{"compound": "OsRuSb4", "space_group": "P2/m", "method": "OFR2", "mean atomic volume [Å^3/atom]": 21.3}